Computed values

[transition-state theory on ωB97M-V//r2SCAN+rVV10] OH-terminated amorphous SiO2 (4.1 OH nm⁻²), reaction O-H* + ZnEt2 → O-ZnEt* + C2H6 (ZnEt2 = diethylzinc) at a full inhibitor layer of (dimethylamino)trimethylsilane (bound by SiMe3(NMe2) + H* → SiC3H9* + C2H7N; 2.8 per nm²), less one molecule per cell,, 1.45 nm² slab cell, gas phase at 10 Pa (remark: not checked against measurements; one patch of a glass that a learned potential made; the slab has a lower form; with estimated vibrations): Arrhenius activation energy of the surface reaction starting from the adsorbed state at 250 °C = 1.00 eV, log10[k(250 °C)/s⁻¹] for the adsorbed precursor state reacting = 2.5, log10 k_r (reverse reaction, k_r in s⁻¹) at 250 °C = -5.8, E_a,des of the gaseous product at 250 °C (Arrhenius) = 0.35 eV, log10 k_des (k_des in s⁻¹) for the gaseous product at 250 °C = 11.2, lg of the reactive collision probability at the surface at 250 °C = -7.5
[transition-state theory on rev-vdW-DF2//r2SCAN+rVV10] bare W(110), reaction HfCl4 → HfCl3* + Cl* at a full inhibitor layer of ethanol (bound by EtOH → C2H5O* + ½ H2; 6.7 per nm²), less one molecule per cell,, 1.48 nm² cell, gas at 10 Pa (remark: not checked against measurements; from a constrained structure, not a true saddle; the inhibitors move aside, over an unknown barrier; the reference layer relaxed to a lower form; the top may be a constrained point on the way into the layer; with estimated vibrations): Arrhenius activation energy of the surface reaction starting from the adsorbed state at 250 °C = 0.67 eV, log10[k(250 °C)/s⁻¹] for the adsorbed precursor state reacting = 5.7, log10 k_r (reverse reaction, k_r in s⁻¹) at 250 °C = -1.6, lg of the reactive collision probability at the surface at 250 °C = -8.7
[transition-state theory on rev-vdW-DF2//r2SCAN+rVV10] bare Mo(110), reaction C6H13* + H2 → C6H14 + H* at a full inhibitor layer of hexanethiol (bound by HexSH → C6H13* + S* + ½ H2; 2.6 per nm²), 1.54 nm² cell, gas at 10 Pa (remark: r2SCAN+rVV10 missed its lab check on layers' densities and losses): Arrhenius activation energy of the surface reaction starting from the adsorbed state at 250 °C = 0.21 eV, log10[k(250 °C)/s⁻¹] for the adsorbed precursor state reacting = 8.1, log10 k_r (reverse reaction, k_r in s⁻¹) at 250 °C = 4.3, E_a,des of the gaseous product at 250 °C (Arrhenius) = 0.52 eV, log10 k_des (k_des in s⁻¹) for the gaseous product at 250 °C = 11.2, lg of the reactive collision probability at the surface at 250 °C = -4.3
[transition-state theory on r2SCAN+rVV10] amorphous Al2O3 with 7.2 OH per nm², reaction O-H* + MoF6 → O-MoF5* + HF at a full inhibitor layer of bis(dimethylamino)dimethylsilane (bound by SiMe2(NMe2)2 + H* → SiC4H12N* + C2H7N; 1.8 per nm²), less one molecule per cell,, 1.11 nm² cell, gas at 10 Pa (remark: not checked against measurements; one patch of a glass that a learned potential made; the slab has a lower form; with estimated vibrations): Arrhenius activation energy of the surface reaction starting from the adsorbed state at 400 °C = 0.52 eV, log10(A / s⁻¹) for the reaction from the adsorbed state at 400 °C = 13.2, log10[k(400 °C)/s⁻¹] for the adsorbed precursor state reacting = 9.3, log10 k_r (reverse reaction, k_r in s⁻¹) at 400 °C = 5.1, lg of the reactive collision probability at the surface at 400 °C = -0.1
[transition-state theory on optB88-vdW//r2SCAN+rVV10] bare Ru(0001), reaction HfCp(OMe)3 → C8H13HfO3* + H* (by C-H scission; HfCp(OMe)3 = (cyclopentadienyl)trimethoxohafnium) at a full inhibitor layer of aniline (bound by aniline → C6H6N* + ½ H2; 1.9 per nm²), 1.57 nm² cell, gas at 10 Pa (remark: not checked against measurements; with estimated vibrations): Arrhenius activation energy of the surface reaction starting from the adsorbed state at 250 °C = 0.65 eV, log10[k(250 °C)/s⁻¹] for the adsorbed precursor state reacting = 6.8, log10 k_r (reverse reaction, k_r in s⁻¹) at 250 °C = 5.4, lg of the reactive collision probability at the surface at 250 °C = -5.3
[transition-state theory on ωB97M-V//r2SCAN+rVV10] a-Si3N4 with 4.3 NH2/nm² and 4.3 NH/nm², reaction CH3O3S* + H2O → MeSO3H + OH* at a full inhibitor layer of methanesulfonic acid (bound by MeSO3H + NH2* → CH3SO3* + NH3; 3.4 per nm²), 1.16 nm² slab cell, gas phase at 10 Pa (remark: r2SCAN+rVV10 missed its lab check on layers' densities and losses; its edge-sharing tetrahedra may be unusually reactive; one patch of a glass that a learned potential made; the slab has a lower form): Arrhenius activation energy of the surface reaction starting from the adsorbed state at 250 °C = 1.70 eV, log10[k(250 °C)/s⁻¹] for the adsorbed precursor state reacting = -4.7, log10 k_r (reverse reaction, k_r in s⁻¹) at 250 °C = -3.2, E_a,des of the gaseous product at 250 °C (Arrhenius) = 1.25 eV, log10 k_des (k_des in s⁻¹) for the gaseous product at 250 °C = 6.1, lg of the reactive collision probability at the surface at 250 °C = -15.5
[transition-state theory on r2SCAN+rVV10] bare TiN(100) surface, reaction Hf(NMe2)4 → C8H23HfN4* + H* (by C-H scission, on the surface's metal atoms; Hf(NMe2)4 = tetrakis(dimethylamido)hafnium) at a full inhibitor layer of aniline (bound by aniline → C6H6N* + ½ H2; 4.5 per nm²), 1.78 nm² slab cell, gas phase at 10 Pa (remark: not checked against measurements; from a constrained structure, not a true saddle; its electronic state is in doubt; with estimated vibrations): Arrhenius activation energy of the surface reaction starting from the adsorbed state at 250 °C = 3.34 eV, log10(A / s⁻¹) for the reaction from the adsorbed state at 250 °C = 7.8, log10[k(250 °C)/s⁻¹] for the adsorbed precursor state reacting = -24.3
[transition-state theory on rev-vdW-DF2//r2SCAN+rVV10] amorphous WO3 with 4.1 × 10¹⁴ OH/cm² (model of W native oxide), reaction O-H* + Ru(tmm)(CO)3 → O-Ru(CO)3(tmm·H)* (Ru(tmm)(CO)3 = tricarbonyl(trimethylenemethane)ruthenium) at a full inhibitor layer of acetic acid (bound by AcOH + OH* → C2H3O2* + H2O; 3.4 per nm²), less one molecule per cell,, 1.46 nm² slab cell, gas phase at 10 Pa (remark: not checked against measurements; from a constrained structure, not a true saddle; one patch of a glass that a learned potential made; with estimated vibrations): Arrhenius activation energy of the surface reaction starting from the adsorbed state at 250 °C = 0.92 eV, log10[k(250 °C)/s⁻¹] for the adsorbed precursor state reacting = 4.1, log10 k_r (reverse reaction, k_r in s⁻¹) at 250 °C = 6.1, base-10 logarithm of the per-site forward rate in s⁻¹ at 250 °C, assuming no reverse reaction = -4.1